Computed values

amorphous InGaZnO4 (cooled at 3 K/ps), Ga atom (bonded to 4 O; 3.10 Å from the defect) at an O vacancy holding one H (charge +1; as H on metal; the missing O was bonded to 1 In, 1 Ga and 2 Zn; nearest metals Zn at 1.8 Å, In at 2.2 Å, Zn at 2.3 Å, Zn at 3.0 Å and Ga at 3.1 Å) by DFT (r2SCAN) (remark: such values missed their lab check; a learned potential made the glass) -> C_Q (e²qQ/h) of ⁷¹Ga -21.0 MHz, EFG asymmetry parameter η 0.66
amorphous oxide of Ga and Zn in the atomic ratio 1:1, Ga atom (bonded to 4 O at 1.78 to 1.89 Å), defect-free, quenched sample 1 by r2SCAN with semicore states (remark: such values missed their lab check; a learned potential made the glass) -> C_Q (e²qQ/h) of ⁷¹Ga -22.3 MHz
amorphous mixed oxide of indium, gallium and zinc in the atomic proportions 4:2:3, Ga atom (bonded to 5 O; 3.95 Å from the defect) at an O vacancy (charge +2; the missing O was bonded to 2 In, 1 Ga and 1 Zn; nearest metals Zn at 1.8 Å, Ga at 2.5 Å, In at 2.6 Å, In at 2.7 Å and Zn at 3.5 Å) by LAK on r2SCAN geometries (remark: such values missed their lab check; a learned potential made the glass; the structure isn't a minimum in HSE06) -> C_Q (e²qQ/h) of ⁷¹Ga 17.4 MHz
amorphous In-Ga oxide (In:Ga = 1:1), Ga atom (bonded to 5 O; 2.04 Å from the defect) at an O vacancy (charge +2; the missing O was bonded to 3 In and 1 Ga; nearest metals Ga at 2.0 Å, In at 2.3 Å, In at 2.5 Å, In at 2.7 Å and In at 3.3 Å) by DFT (r2SCAN) (remark: such values missed their lab check; a learned potential made the glass) -> C_Q (e²qQ/h) of ⁷¹Ga -23.6 MHz, EFG asymmetry parameter η 0.08
amorphous mixed oxide of indium, gallium and zinc in the atomic proportions 1:3:6, Ga atom (bonded to 4 O; 2.87 Å from the defect) at an O vacancy holding two H (charge 0; as two H on metals; the missing O was bonded to 1 Ga and 3 Zn; nearest metals Ga at 1.9 Å, Zn at 2.0 Å, Zn at 2.0 Å, Zn at 2.3 Å and Ga at 3.4 Å) by HSE06 on r2SCAN geometries (remark: such values missed their lab check; a learned potential made the glass) -> C_Q (e²qQ/h) of ⁷¹Ga -10.8 MHz
amorphous oxide of In and Ga in the atomic ratio 3:1, Ga atom (neighbours O at 1.82, 1.87, 2.06 and 2.34 Å; H at 1.55 Å; nearest metal Ga at 2.87 Å; 1.55 Å from the defect) at an O vacancy holding two H (charge 0; as two H on metals; the missing O was bonded to 1 In and 2 Ga; nearest metals Ga at 1.9 Å, Ga at 2.0 Å, In at 2.3 Å, In at 3.2 Å and Ga at 3.2 Å) by LAK on r2SCAN geometries (remark: such values missed their lab check; a learned potential made the glass; the sign means little, as η is near 1) -> C_Q (e²qQ/h) of ⁷¹Ga -34.3 MHz, EFG asymmetry parameter η 0.93
amorphous mixed oxide of indium, gallium and zinc in the atomic proportions 1:3:2, Ga atom (neighbours O at 1.89, 1.97, 1.97 and 2.06 Å; H at 1.64 Å; nearest metal Ga at 3.02 Å; 1.64 Å from the defect) at interstitial H (charge -1; as H on metal; nearest metals Ga at 1.6 Å, Zn at 1.8 Å, Ga at 3.0 Å, Ga at 3.3 Å and Zn at 3.4 Å) by DFT (r2SCAN) (remark: such values missed their lab check; a learned potential made the glass; usually not the lowest form at this charge; the sign means little, as η is near 1) -> C_Q (e²qQ/h) of ⁷¹Ga -15.2 MHz, EFG asymmetry parameter η 0.90
amorphous Ga₂O₃ (a-Ga₂O₃), Ga atom (bonded to 4 O; 3.40 Å from the defect) at interstitial H (charge -1; as H on metal; nearest metals Ga at 1.5 Å, Ga at 2.3 Å, Ga at 3.0 Å, Ga at 3.4 Å and Ga at 3.5 Å) by DFT (r2SCAN) (remark: such values missed their lab check; a learned potential made the glass; usually not the lowest form at this charge; includes a lasting rearrangement of the glass; the sign means little, as η is near 1) -> C_Q (e²qQ/h) of ⁷¹Ga 8.8 MHz, EFG asymmetry parameter η 1